* TlMnZrF7 in Cmcm: r2SCAN+U number of electrons in occupied 6s states per Tl atom 1.9, Tl 6s-band center vs. VBM (occupied states) -2.37 eV, number of electrons in occupied 6p states per Tl atom 0.3, Tl 6p-band center vs. VBM (occupied states) -4.05 eV, number of electrons in occupied 3d states per Mn atom 5.1, Mn 3d-band center vs. VBM (occupied states) -1.25 eV
* Sm(SeO3)Cl in Pnma: r2SCAN number of electrons in occupied 5d states per Sm atom 1.2, Sm 5d-band center vs. VBM (occupied states) -2.57 eV, number of electrons in occupied 4p states per Se atom 2.1, Se 4p-band center vs. VBM (occupied states) -4.49 eV, number of electrons in occupied 3p states per Cl atom 5.5, Cl 3p-band center vs. VBM (occupied states) -1.11 eV
* ScTaCoRu in P4mm: r2SCAN number of electrons in occupied 4d states per Ru atom 7.4, Ru 4d-band center vs. EF (occupied states) -2.83 eV
* Pd5GaSe in P4/mmm: r2SCAN number of electrons in occupied 4p states per Se atom 4.3, Se 4p-band center vs. EF (occupied states) -5.49 eV
* CuMnVO4 in Cmcm: r2SCAN+U number of electrons in occupied 2p states per O atom 5.0, O 2p-band center vs. VBM (occupied states) -4.99 eV
* BaY2Ag3 in P4/mmm: r2SCAN number of electrons in occupied 5p states per Ba atom 6.0, Ba 5p-band center vs. EF (occupied states) -14.25 eV, number of electrons in occupied 4d states per Y atom 2.2, Y 4d-band center vs. EF (occupied states) -1.86 eV, number of electrons in occupied 4d states per Ag atom 9.8, Ag 4d-band center vs. EF (occupied states) -5.13 eV
* C6H14ClNO in P21: r2SCAN+rVV10 number of electrons in occupied 2p states per C atom 2.9, C 2p-band center vs. VBM (occupied states) -4.74 eV, number of electrons in occupied 1s states per H atom 0.7, H 1s-band center vs. VBM (occupied states) -5.01 eV, number of electrons in occupied 2p states per O atom 4.3, O 2p-band center vs. VBM (occupied states) -2.94 eV
* CuAgSb in F-43m: r2SCAN number of electrons in occupied 3d states per Cu atom 9.8, Cu 3d-band center vs. EF (occupied states) -3.27 eV, number of electrons in occupied 4d states per Ag atom 9.8, Ag 4d-band center vs. EF (occupied states) -4.87 eV, number of electrons in occupied 5s states per Sb atom 1.8, Sb 5s-band center vs. EF (occupied states) -9.55 eV
* La2Pd3Zn6 in P-62m: r2SCAN number of electrons in occupied 5d states per La atom 2.3, La 5d-band center vs. EF (occupied states) -2.49 eV, number of electrons in occupied 4f states per La atom 0.2, La 4f-band center vs. EF (occupied states) -1.95 eV, number of electrons in occupied 4d states per Pd atom 9.4, Pd 4d-band center vs. EF (occupied states) -3.40 eV
* Y2Mg3Ag4 in P-3m1: r2SCAN number of electrons in occupied 4d states per Y atom 2.5, Y 4d-band center vs. EF (occupied states) -1.81 eV, number of electrons in occupied 4d states per Ag atom 9.8, Ag 4d-band center vs. EF (occupied states) -5.16 eV
* Fe2Ni8As in C2/m: r2SCAN number of electrons in occupied 3d states per Fe atom 6.6, Fe 3d-band center vs. EF (occupied states) -3.53 eV, number of electrons in occupied 3d states per Ni atom 8.8, Ni 3d-band center vs. EF (occupied states) -2.30 eV, number of electrons in occupied 4s states per As atom 1.7, As 4s-band center vs. EF (occupied states) -12.57 eV
* Ba8Au5Ge in I-4: r2SCAN number of electrons in occupied 5p states per Ba atom 6.0, Ba 5p-band center vs. EF (occupied states) -14.38 eV, number of electrons in occupied 5d states per Au atom 9.9, Au 5d-band center vs. EF (occupied states) -4.70 eV, number of electrons in occupied 4s states per Ge atom 1.8, Ge 4s-band center vs. EF (occupied states) -7.35 eV
* Y6Ni2Ga in Immm: r2SCAN number of electrons in occupied 4d states per Y atom 2.1, Y 4d-band center vs. EF (occupied states) -1.52 eV, number of electrons in occupied 3d states per Ni atom 8.9, Ni 3d-band center vs. EF (occupied states) -2.09 eV, number of electrons in occupied 4s states per Ga atom 1.2, Ga 4s-band center vs. EF (occupied states) -6.24 eV
* CoAsP in P21: r2SCAN number of electrons in occupied 3p states per P atom 3.5, P 3p-band center vs. VBM (occupied states) -3.90 eV
* Li4Fe3Sn2V3O16 in P1: r2SCAN+U number of electrons in occupied 3d states per V atom 3.0, V 3d-band center vs. VBM (occupied states) -3.40 eV, number of electrons in occupied 2p states per O atom 5.1, O 2p-band center vs. VBM (occupied states) -4.01 eV
* CsTiSnBr6 in C2: r2SCAN+U+rVV10 number of electrons in occupied 5p states per Cs atom 6.0, Cs 5p-band center vs. VBM (occupied states) -7.69 eV, number of electrons in occupied 3d states per Ti atom 2.4, Ti 3d-band center vs. VBM (occupied states) -2.08 eV, number of electrons in occupied 5s states per Sn atom 1.9, Sn 5s-band center vs. VBM (occupied states) -5.05 eV
* TlSbF4 in P21/c: r2SCAN number of electrons in occupied 5p states per Sb atom 1.2, Sb 5p-band center vs. VBM (occupied states) -3.91 eV, number of electrons in occupied 2p states per F atom 5.6, F 2p-band center vs. VBM (occupied states) -3.49 eV
* hexagonal Ni3N: r2SCAN number of electrons in occupied 3d states per Ni atom 8.7, Ni 3d-band center vs. EF (occupied states) -2.05 eV, number of electrons in occupied 2p states per N atom 4.2, N 2p-band center vs. EF (occupied states) -7.34 eV
* VNi12In3 in P4/mmm: r2SCAN number of electrons in occupied 3d states per V atom 3.9, V 3d-band center vs. EF (occupied states) -2.73 eV, number of electrons in occupied 3d states per Ni atom 8.9, Ni 3d-band center vs. EF (occupied states) -1.84 eV, number of electrons in occupied 5s states per In atom 1.3, In 5s-band center vs. EF (occupied states) -6.70 eV
* C20H6F8N6O6 in P-1: r2SCAN+rVV10 number of electrons in occupied 2p states per N atom 3.7, N 2p-band center vs. VBM (occupied states) -3.51 eV, number of electrons in occupied 2p states per F atom 5.2, F 2p-band center vs. VBM (occupied states) -5.90 eV
* Tl4MnPu3O12 in Im-3m: r2SCAN+U number of electrons in occupied 6d states per Pu atom 1.7, Pu 6d-band center vs. VBM (occupied states) -4.22 eV, number of electrons in occupied 5f states per Pu atom 4.7, Pu 5f-band center vs. VBM (occupied states) -2.17 eV, number of electrons in occupied 2p states per O atom 4.6, O 2p-band center vs. VBM (occupied states) -2.70 eV
* GaCr5Se8 in C2/m: r2SCAN number of electrons in occupied 4s states per Ga atom 1.9, Ga 4s-band center vs. VBM (occupied states) -4.94 eV, number of electrons in occupied 4p states per Ga atom 0.8, number of electrons in occupied 3d states per Cr atom 4.7, Cr 3d-band center vs. VBM (occupied states) -2.41 eV, number of electrons in occupied 4p states per Se atom 4.6
* Sb3O2F5 in P2/c: r2SCAN+rVV10 number of electrons in occupied 2p states per F atom 5.6, F 2p-band center vs. VBM (occupied states) -3.76 eV
* La4MgGa2 in R-3m: r2SCAN number of electrons in occupied 5d states per La atom 2.3, La 5d-band center vs. EF (occupied states) -1.33 eV, number of electrons in occupied 4f states per La atom 0.1, La 4f-band center vs. EF (occupied states) -0.89 eV, number of electrons in occupied 4s states per Ga atom 1.2, Ga 4s-band center vs. EF (occupied states) -5.84 eV
* MgPd2Cu in I4/mmm: r2SCAN number of electrons in occupied 4d states per Pd atom 9.6, Pd 4d-band center vs. EF (occupied states) -3.12 eV, number of electrons in occupied 3d states per Cu atom 9.8, Cu 3d-band center vs. EF (occupied states) -2.34 eV
* Eu5Ge3 in I4/mcm: r2SCAN number of electrons in occupied 5d states per Eu atom 1.5, Eu 5d-band center vs. EF (occupied states) -1.92 eV, number of electrons in occupied 4f states per Eu atom 6.8, Eu 4f-band center vs. EF (occupied states) -0.36 eV, number of electrons in occupied 4s states per Ge atom 1.3, Ge 4s-band center vs. EF (occupied states) -7.73 eV
* LaGdV2O8 in I-4m2: r2SCAN number of electrons in occupied 5d states per La atom 1.1, La 5d-band center vs. VBM (occupied states) -2.41 eV, number of electrons in occupied 4f states per La atom 0.2, La 4f-band center vs. VBM (occupied states) -1.45 eV, number of electrons in occupied 5d states per Gd atom 1.1, Gd 5d-band center vs. VBM (occupied states) -2.41 eV
* Ca5YGa6 in Immm: r2SCAN number of electrons in occupied 4d states per Y atom 2.2, Y 4d-band center vs. EF (occupied states) -2.36 eV, number of electrons in occupied 4s states per Ga atom 1.5, Ga 4s-band center vs. EF (occupied states) -5.98 eV, number of electrons in occupied 4p states per Ga atom 2.6, Ga 4p-band center vs. EF (occupied states) -1.62 eV
* La3YSe6 in R-3: r2SCAN+rVV10 number of electrons in occupied 5d states per La atom 1.7, number of electrons in occupied 4f states per La atom 0.2, La 4f-band center vs. VBM (occupied states) -0.93 eV, number of electrons in occupied 4d states per Y atom 1.8, number of electrons in occupied 4p states per Se atom 4.7, Se 4p-band center vs. VBM (occupied states) -1.43 eV
* NaTlCuCl6 in C2: r2SCAN+U+rVV10 number of electrons in occupied 6s states per Tl atom 1.0, Tl 6s-band center vs. VBM (occupied states) -5.93 eV, number of electrons in occupied 6p states per Tl atom 1.3, number of electrons in occupied 3d states per Cu atom 9.3, Cu 3d-band center vs. VBM (occupied states) -3.20 eV, number of electrons in occupied 3p states per Cl atom 5.5
* MnCoPt3 in Cmcm: r2SCAN number of electrons in occupied 3d states per Mn atom 5.5, Mn 3d-band center vs. EF (occupied states) -2.83 eV, number of electrons in occupied 3d states per Co atom 7.6, Co 3d-band center vs. EF (occupied states) -2.57 eV, number of electrons in occupied 5d states per Pt atom 9.0, Pt 5d-band center vs. EF (occupied states) -3.48 eV
* spinel CuRh2S4: r2SCAN number of electrons in occupied 3d states per Cu atom 9.6, Cu 3d-band center vs. EF (occupied states) -2.49 eV, number of electrons in occupied 4d states per Rh atom 7.8, Rh 4d-band center vs. EF (occupied states) -2.85 eV, number of electrons in occupied 3p states per S atom 4.5, S 3p-band center vs. EF (occupied states) -3.94 eV